DFT results

1. Bi2Mg4O9 [P-3c1], holes: r²SCAN + spin-orbit coupling thermopower at room temperature for a doping level of 1e+21 cm⁻³ 195 uV/K
2. cubic Laves phase Ir2Sc: r²SCAN Vzz(Ir) -22.6 ×10²¹ V/m², asymmetry parameter η of the Ir EFG tensor 0.00, Ir quadrupolar coupling magnitude 446 MHz, frequency of the uppermost Ir NQR line 223 MHz
3. monoclinic InHgTlI2 [No. 11]: r²SCAN+rVV10 Vzz(Tl) 2.35 ×10²¹ V/m², asymmetry parameter η of the Tl EFG tensor 0.60, Vzz(Hg) 3.51 ×10²¹ V/m², asymmetry parameter η of the Hg EFG tensor 0.77, Hg quadrupolar coupling magnitude 32.9 MHz, frequency of the uppermost Hg NQR line 18.0 MHz
4. tetragonal SnZnCuAgTe4 [No. 82], F substituting for Te: HSE E(+1/-1) - E_VBM 0.27 eV, E_CBM - E(+1/-1) 0.17 eV
5. orthorhombic AlAu2Ag5 [No. 55], Au-197 Moessbauer spectrometry: r²SCAN electric quadrupole splitting at the gold nucleus -0.68 mm/s, Vzz(Au) -6.38 ×10²¹ V/m², asymmetry parameter η of the Au EFG tensor 0.13
6. hexagonal Ga3IrCo2Zr3 [No. 189]: r²SCAN mean spins by Hirshfeld partitioning (Co) 0.98 μB
7. tetragonal MnZn2CuS4 [No. 121]: r²SCAN rms vibrational amplitude of copper along a single axis at T = 298 K 0.119 Å, rms vibrational amplitude of zinc along a single axis at T = 298 K 0.113 Å, rms vibrational amplitude of manganese along a single axis at T = 298 K 0.108 Å, rms vibrational amplitude of sulfur along a single axis at T = 298 K 0.103 Å
8. triclinic WMn2Se4 [No. 1]: r²SCAN rms displacement of Mn along the a axis at 298 K 0.097 Å, rms vibrational amplitude of Mn in the b direction at 298 K 0.095 Å, square root of the c-axis mean-square displacement (MSD) of Mn at 298 K 0.097 Å, rms displacement of W along the a axis at 298 K 0.082 Å, rms vibrational amplitude of W in the b direction at 298 K 0.083 Å, square root of the c-axis mean-square displacement (MSD) of W at 298 K 0.080 Å
9. monoclinic AgBa4Ge [No. 15]: r²SCAN Vzz(Ag) 10.1 ×10²¹ V/m², asymmetry parameter η of the Ag EFG tensor 0.47, Vzz(Ge) 3.00 ×10²¹ V/m², asymmetry parameter η of the Ge EFG tensor 0.48, Ge quadrupolar coupling magnitude 14.2 MHz, frequency of the uppermost Ge NQR line 2.33 MHz
10. Mg4IrZn [I4/mcm]: r²SCAN Ir quadrupolar coupling magnitude 227 MHz, frequency of the uppermost Ir NQR line 114 MHz
11. Mn2TaAl [P4/mmm]: r²SCAN + spin-orbit coupling orbital magnetic moment of manganese with spins along c 0.009 μB, orbital magnetic moment of tantalum with spins along c -0.034 μB, orbital moment μL of Mn for spins parallel to the a axis 0.014 μB
12. trigonal MoW2Te4Se2 [No. 156], negative charge carriers (e⁻): HSE06 + spin-orbit coupling maximum power factor per unit relaxation time (PF/τ) for Seebeck magnitudes ≥ 100 μV/K at 900 K 14 ×10¹⁰ W/(m K² s)
13. MgHgSn2As4 [I-4], Sn vacancy, site 2d at 0 0.5 0.75: HSE (remark: further charges may be stable) E(+2/0) - E_VBM 0.14 eV, E_CBM - E(+2/0) 0.31 eV
14. tetragonal GaIrSr [No. 129], Ir-193 Moessbauer spectrometry: r²SCAN electric quadrupole splitting at the iridium nucleus 3.95 mm/s, Vzz(Ir) 25.6 ×10²¹ V/m², asymmetry parameter η of the Ir EFG tensor 0.00
15. orthorhombic IrNi3 [No. 65]: r²SCAN + spin-orbit coupling m_orb(Ir) for M ∥ b 0.060 μB, orbital moment μL of Ir for spins parallel to the a axis 0.053 μB
16. triclinic Pt6IrRh2 [No. 2]: r²SCAN Vzz(Ir) 0.81 ×10²¹ V/m², asymmetry parameter η of the Ir EFG tensor 0.54, Ir quadrupolar coupling magnitude 15.9 MHz, frequency of the uppermost Ir NQR line 8.35 MHz
17. cubic ReCdRa2O6 [No. 225]: r²SCAN shifted to the HSE06 gap real part of the complex refractive index at 589 nm 0.72
18. orthorhombic MnBiO3: r²SCAN+U valence-band effective DOS at room temperature 2.2e+20 cm^-3, spacing between the uppermost valence band and the next one of like spin 0.07 eV, splitting between the highest spin-up and highest spin-down valence states 0.59 eV
19. monoclinic IrCo [No. 12]: r²SCAN + spin-orbit coupling magnetic anisotropy constant K 1.29 MJ/m³, MCA energy 0.20 meV per magnetic atom
20. monoclinic MgSb2F12 [No. 5]: r²SCAN+rVV10 rms vibrational amplitude of magnesium along a single axis at T = 0 K 0.052 Å, rms vibrational amplitude of antimony along a single axis at T = 0 K 0.035 Å, rms vibrational amplitude of fluorine along a single axis at T = 0 K 0.064 Å
21. orthorhombic Zn3MgO4 [No. 31], Zn self-interstitial, in the growth that favours it most: r²SCAN with HSE06 band edges (remark: further charges may be stable) defect formation energy at the valence band maximum (q = +1) 0.73 eV
22. monoclinic AuMnBr6 [No. 12]: r²SCAN+U+rVV10 Vzz(Mn) -1.32 ×10²¹ V/m², asymmetry parameter η of the Mn EFG tensor 0.61, Mn quadrupolar coupling magnitude 10.5 MHz, frequency of the uppermost Mn NQR line 2.97 MHz, Vzz(Au) 4.64 ×10²¹ V/m², asymmetry parameter η of the Au EFG tensor 0.10
23. triclinic RuBaO4F [No. 2]: r²SCAN number of 2p electrons per fluorine atom in filled states 5.8, barycentre of the filled part of the F 2p band referenced to the valence band edge Ev -3.16 eV
24. orthorhombic Ir2TiHf [No. 63], Ir-193 Moessbauer spectrometry: r²SCAN electric quadrupole splitting at the iridium nucleus -0.76 mm/s, Vzz(Ir) -4.85 ×10²¹ V/m², asymmetry parameter η of the Ir EFG tensor 0.34